Simulation summary

* tetragonal RbK2H2F (I4/mmm), (110) slab, 5.6 Å film: DFT-HSE06 electron affinity 0.59 eV
* orthorhombic TaPt5 (Cmmm), (100) slab, 9.8 Å film: EAM (force field) surface energy 2.03 J/m²
* tetragonal Y2FeAl4Ge2 (I4/mmm): DFT-PBEsol density of states within about 0.4 eV of the Fermi level 0.401 states/eV per atom
* tetragonal RuCuAl3 (I4mm), Fe-on-Ru substitution, 1 in 5: DFT-PBEsol substitution energy 0.89 eV